Calculated properties

At the r2SCAN+rVV10 level, a surface Rh atom (bonded to 9 Rh, and to W of the adsorbate; 0.1 Å above the adsorbate-free surface's top heavy atom) beside the adsorbed product of the step WCl5 → WCl4* + Cl* on adsorbate-free Rh (111) facet (coverage 1.01 per nm²) (remark: the product may have lower forms) shows a d_min(Rh–Rh) of 2.62 angstrom, a maximum Rh–Rh bond length of 2.79 angstrom and an interatomic distance of the Rh-W bond (substrate to adsorbate) of 2.29 angstrom.